Compound; Case; Method; Remark; Energy of the transition state less that on the clean surface, both relative to the gas [eV]
loss of one O atom from adsorbed MoO₂F₂ to the Mo(110) surface, leaving MoOF₂* and O*, at a C₂H₅ precoverage of 3.6 per nm²; 1.12 nm² cell; r2SCAN+rVV10//rev-vdW-DF2; "the same calculation in rev-vdW-DF2 missed its lab check on clean surfaces' barriers; the layer rearranges into a higher form than its reference, and a lower one may exist; the clean surface was searched harder than the layer"; 0.17